Computed values

SnHg3O2F6 (P-3m1) was studied in r2SCAN+rVV10 shifted to the HSE06 gap, where its no(589 nm) equals 1.80 and its nc(589 nm) equals 1.63.
C12H20N6O8S2Zn (C2/m) was studied in r2SCAN+rVV10 shifted to the HSE06 gap, where its refractive index for 589 nm light polarised parallel to the b-axis equals 1.53, its n (λ = 589 nm, E nearly ⊥ ab) equals 1.74 and its refractive index for 589 nm light polarised at an angle of 7° to the a-axis equals 2.29.
ErHo2Na3S6 (C2/m) was studied in r2SCAN shifted to the HSE06 gap, where its refractive index at 589 nm normal to the ab plane equals 2.22, its refractive index at 589 nm for light polarized along a equals 2.36 and its refractive index for 589 nm light polarised parallel to the b-axis equals 2.36.
Within r2SCAN+U shifted to the HSE06 gap, Fe3O2F4 (Pm) is found to have a refractive index for 589 nm light polarised at an angle of 35° to the a-axis of 1.91, a refractive index (589 nm, 36° from c) of 2.14 and a refractive index for 589 nm light polarised parallel to the b-axis of 2.29.
C16H20N10O8Zn (P-1) was studied in r2SCAN+rVV10 shifted to the HSE06 gap, where its refractive index for 589 nm light polarised at an angle of 13° to the a-axis equals 1.49, its refractive index (589 nm, 27° from c) equals 1.71 and its n(589 nm) at 41° from the b axis equals 1.85.
VCrLiO4 (Imma) was studied in r2SCAN+U shifted to the HSE06 gap, where its refractive index at 589 nm for light polarized along a equals 2.20, its refractive index for 589 nm light polarised parallel to the b-axis equals 2.13 and its nc(589 nm) equals 2.32.
Within r2SCAN+rVV10 shifted to the HSE06 gap, TeSe2 (R-3m) is found to have a no(589 nm) of 5.48 and a nc(589 nm) of 4.46.
V2Dy5O12 (P-1) was studied in r2SCAN+U shifted to the HSE06 gap, where its refractive index for 589 nm light polarised at an angle of 18° to the a-axis equals 0.75, its refractive index (589 nm, 18° from c) equals 2.16 and its n (λ = 589 nm, E ⊥ ac) equals 2.38.
Within r2SCAN shifted to the HSE06 gap, AgGeO5As (C2/c) is found to have a refractive index (589 nm, 17° from c) of 1.97, a refractive index for 589 nm light polarised parallel to the b-axis of 1.98 and a refractive index for 589 nm light polarised at an angle of 41° to the a-axis of 1.99.
CoTl2Na2F6 (C2/m) was studied in r2SCAN+U shifted to the HSE06 gap, where its refractive index at 589 nm normal to the ab plane equals 1.73, its refractive index for 589 nm light polarised parallel to the b-axis equals 1.80 and its refractive index at 589 nm for light polarized along a equals 1.89.
NaBaScCl6 (P-31c) was studied in r2SCAN+rVV10 shifted to the HSE06 gap, where its no(589 nm) equals 1.72 and its nc(589 nm) equals 1.71.
Within r2SCAN+rVV10 shifted to the HSE06 gap, B4O5F2 (C2/m) is found to have a refractive index (589 nm, 66° from c) of 1.41, a refractive index for 589 nm light polarised at an angle of 22° to the a-axis of 1.52 and a refractive index for 589 nm light polarised parallel to the b-axis of 1.56.
Within r2SCAN+rVV10 shifted to the HSE06 gap, ReK2Br2Cl4 (C2/m) is found to have a refractive index for 589 nm light polarised parallel to the b-axis of 1.93, a refractive index (589 nm, 7° from c) of 1.93 and a refractive index at 589 nm nearly parallel to a* of 2.03.
C3H12N12O3 (P-1) was studied in r2SCAN+rVV10 shifted to the HSE06 gap, where its refractive index for 589 nm light polarised at an angle of 19° to the a-axis equals 1.58, its n(589 nm) at 41° from the b axis equals 1.78 and its refractive index (589 nm, 12° from c) equals 1.86.
RuFr2O2F4 (C2/m) was studied in r2SCAN shifted to the HSE06 gap, where its refractive index (589 nm, 39° from c) equals 1.66, its refractive index for 589 nm light polarised parallel to the b-axis equals 1.68 and its refractive index for 589 nm light polarised at an angle of 39° to the a-axis equals 2.23.
Within r2SCAN shifted to the HSE06 gap, CoCu2GeSe4 (I-4) is found to have a no(589 nm) of 4.09 and a nc(589 nm) of 3.79.
AlNaCs2As2 (Ibam) was studied in r2SCAN+rVV10 shifted to the HSE06 gap, where its refractive index at 589 nm for light polarized along a equals 2.86, its refractive index for 589 nm light polarised parallel to the b-axis equals 2.80 and its nc(589 nm) equals 3.04.
Within r2SCAN shifted to the HSE06 gap, TcKCsO4 (P21/m) is found to have a refractive index for 589 nm light polarised at an angle of 38° to the a-axis of 1.61, a refractive index for 589 nm light polarised parallel to the b-axis of 1.65 and a refractive index (589 nm, 20° from c) of 1.73.
BaSrSiO4 (P21/m) was studied in r2SCAN shifted to the HSE06 gap, where its refractive index for 589 nm light polarised parallel to the b-axis equals 1.73, its refractive index for 589 nm light polarised at an angle of 37° to the a-axis equals 1.74 and its refractive index (589 nm, 17° from c) equals 1.76.
Within r2SCAN shifted to the HSE06 gap, Y2CaSi3O10 (P-1) is found to have a n(589 nm) at 19° from the b axis of 1.72, a refractive index (589 nm, 35° from c) of 1.73 and a refractive index for 589 nm light polarised at an angle of 41° to the a-axis of 1.74.
C8H7BaNO5 (P-1) was studied in r2SCAN+rVV10 shifted to the HSE06 gap, where its refractive index for 589 nm light polarised at an angle of 19° to the a-axis equals 1.57, its n(589 nm) at 45° from the b axis equals 1.95 and its refractive index (589 nm, 36° from c) equals 1.99.
LiCr2VO6 (R3) was studied in r2SCAN+U shifted to the HSE06 gap, where its no(589 nm) equals 2.73 and its nc(589 nm) equals 2.59.
Na3BeO3 (P21/c) was studied in r2SCAN shifted to the HSE06 gap, where its refractive index for 589 nm light polarised at an angle of 6° to the a-axis equals 1.68, its n (λ = 589 nm, E nearly ⊥ ab) equals 1.93 and its refractive index for 589 nm light polarised parallel to the b-axis equals 2.44.
Within r2SCAN+rVV10 shifted to the HSE06 gap, ZnLiCsTe2 (I-4m2) is found to have a no(589 nm) of 2.60 and a nc(589 nm) of 2.52.
HfMnNa2S4 (P2/m) was studied in r2SCAN shifted to the HSE06 gap, where its n (λ = 589 nm, E nearly ⊥ ab) equals 2.37, its refractive index for 589 nm light polarised parallel to the b-axis equals 2.68 and its refractive index for 589 nm light polarised at an angle of 7° to the a-axis equals 2.81.
Within r2SCAN shifted to the HSE06 gap, RbCsGeF6 (P312) is found to have a no(589 nm) of 1.38 and a nc(589 nm) of 1.37.
PdCuLi2O4 (P2/m) was studied in r2SCAN shifted to the HSE06 gap, where its refractive index for 589 nm light polarised at an angle of 30° to the a-axis equals 2.45, its refractive index for 589 nm light polarised parallel to the b-axis equals 2.70 and its refractive index (589 nm, 59° from c) equals 2.76.
Within r2SCAN shifted to the HSE06 gap, Ti2Am3NaSb2O14 (C2/m) is found to have a refractive index for 589 nm light polarised at an angle of 16° to the a-axis of 2.18, a refractive index for 589 nm light polarised parallel to the b-axis of 2.45 and a refractive index (589 nm, 51° from c) of 2.50.
HgPb4Br8 (C2/m) was studied in r2SCAN shifted to the HSE06 gap+SOC, where its refractive index for 589 nm light polarised at an angle of 66° to the a-axis equals 2.44, its refractive index for 589 nm light polarised parallel to the b-axis equals 2.53 and its refractive index (589 nm, 16° from c) equals 2.56.
Within r2SCAN+rVV10 shifted to the HSE06 gap, SrNa2Br2Cl2 (C2/m) is found to have a refractive index for 589 nm light polarised at an angle of 26° to the a-axis of 1.67, a refractive index for 589 nm light polarised parallel to the b-axis of 1.67 and a refractive index (589 nm, 48° from c) of 1.71.
Within r2SCAN+U shifted to the HSE06 gap, TiLuO3 (Cc) is found to have a refractive index (589 nm, 14° from c) of 2.32, a refractive index for 589 nm light polarised at an angle of 13° to the a-axis of 2.66 and a refractive index for 589 nm light polarised parallel to the b-axis of 2.95.
NaGeBr3 (R3c) was studied in r2SCAN+rVV10 shifted to the HSE06 gap, where its no(589 nm) equals 2.25 and its nc(589 nm) equals 2.23.